DFT results

kesterite copper zinc silicon selenide, hole carriers | HSE06 with spin–orbit coupling | Seebeck coefficient at 900 K (doping 1e+18 per cm³): 721 μV/K | Seebeck coefficient at 900 K (doping 1e+19 per cm³): 523 μV/K | Seebeck coefficient at 900 K (doping 1e+20 per cm³): 329 μV/K | Seebeck coefficient at 900 K (doping 1e+21 per cm³): 158 μV/K
CaZnAs [C2/m], electrons | r²SCAN with spin–orbit coupling (remark: The undoped crystal's own electrons and holes change the coefficient by 10 μV/K or more up to 10¹⁸ per cm³ at 600 K and up to 10¹⁹ at 900 K, and the second set's often at heavier doping and lower temperature too. Those values hang on the gap, and on giving electrons and holes the same relaxation time. r2SCAN usually makes a gap too narrow. HSE06 gives these bands a gap of 0.77 eV) | Seebeck coefficient at 300 K (doping 1e+18 per cm³): -427 μV/K | Seebeck coefficient at 300 K (doping 1e+19 per cm³): -233 μV/K | Seebeck coefficient at 300 K (doping 1e+20 per cm³): -82 μV/K | Seebeck coefficient at 300 K (doping 1e+21 per cm³): -69 μV/K
Bi12SiO20 [I23] | r2SCAN | electron Frohlich coupling: 2.89 | electron polaron binding: 134 meV | hole Frohlich coupling: 3.18 | hole polaron binding: 148 meV | hole polaron mass: 3.0 m_e | mean longitudinal polar phonon: 44 meV
Cr5B3 [I4/mcm] | r2SCAN | mean linear thermal expansion (100 K): 1.8 ppm/K | mean linear thermal expansion (200 K): 4.6 ppm/K | mean linear thermal expansion (300 K): 6.0 ppm/K | mean linear thermal expansion (400 K): 6.8 ppm/K | mean linear thermal expansion (500 K): 7.2 ppm/K | mean linear thermal expansion (700 K): 7.7 ppm/K [experimental value: linear thermal expansion coefficient = 13.7 10⁻⁶/K (300 to 1300 K)]
α-cuprous aluminum tetrachloride, free carriers (electrons) | r²SCAN with spin–orbit coupling | highest power factor over relaxation time (300 K): 2.7 ×10¹⁰ W/(m K² s) | highest power factor over relaxation time (600 K): 7.3 ×10¹⁰ W/(m K² s) | highest power factor over relaxation time (900 K): 13 ×10¹⁰ W/(m K² s)
Ca6In2O [Fm-3m], O(1s) photoemission peak | HSE06 | binding energy from the Fermi level: 529.83 eV
Cd2TeSe [P-4m2] | r²SCAN with spin–orbit coupling (remark: The undoped crystal's own electrons and holes change the coefficient by 10 μV/K or more up to 10¹⁸ per cm³ at 900 K, and the second set's often at heavier doping and lower temperature too. Those values hang on the gap, and on giving electrons and holes the same relaxation time. r2SCAN usually makes a gap too narrow. HSE06 gives these bands a gap of 1.11 eV) | undoped Seebeck coefficient (a, 600 K): -465 μV/K | undoped Seebeck coefficient (a, 900 K): -308 μV/K | undoped Seebeck coefficient (c, 600 K): -505 μV/K | undoped Seebeck coefficient (c, 900 K): -338 μV/K
rubidium cadmium chloride [Pnma] | r²SCAN+rVV10 | mean phonon frequency (Rb): 77 cm-1 | mean phonon frequency (Cd): 99 cm-1 | mean phonon frequency (Cl): 156 cm-1